DFT results

HSE06 on r2SCAN geometries gives a Zn atom (bonded to 4 O; 2.93 Å from the defect) at interstitial H (charge +1; as a hydroxyl; nearest metals Zn at 2.2 Å, Zn at 2.4 Å, Zn at 2.6 Å, Zn at 2.7 Å and In at 2.8 Å) in amorphous indium-zinc oxide (1:5 In:Zn) (remark: such values missed their lab check; a learned potential made the glass) a ⁶⁷Zn quadrupolar coupling constant C_Q of 20.8 MHz.
LAK on r2SCAN geometries predicts that a Zn atom (bonded to 4 O; 3.17 Å from the defect) at an O vacancy holding one H (charge +1; as H on metal; the missing O was bonded to 1 In and 3 Zn; nearest metals Zn at 1.7 Å, Zn at 2.2 Å, In at 2.2 Å, Zn at 2.5 Å and Zn at 3.2 Å) in amorphous indium-zinc oxide (1:3 In:Zn) (remark: such values missed their lab check; a learned potential made the glass) has a ⁶⁷Zn quadrupolar coupling constant C_Q of 30.6 MHz.
DFT-r2SCAN predicts that a Zn atom (bonded to 5 O; 3.82 Å from the defect) at an O vacancy holding one H (charge +1; as H on metal; the missing O was bonded to 3 In and 1 Zn; nearest metals In at 2.3 Å, In at 2.4 Å, In at 2.4 Å, Zn at 2.7 Å and In at 2.9 Å) in amorphous indium-zinc oxide (2:1 In:Zn) (remark: such values missed their lab check; a learned potential made the glass; the structure isn't a minimum in HSE06; includes a lasting rearrangement of the glass) has a ⁶⁷Zn quadrupolar coupling constant C_Q of 12.3 MHz and a η (EFG) of 0.82.
HSE06 on r2SCAN geometries predicts that a Zn atom (bonded to 5 O at 1.99 to 2.23 Å) in amorphous In-Ga-Zn oxide (In:Ga:Zn = 2:3:1) (defect-free, quenched sample 7) (remark: such values missed their lab check; a learned potential made the glass) has a ⁶⁷Zn quadrupolar coupling constant C_Q of 11.1 MHz.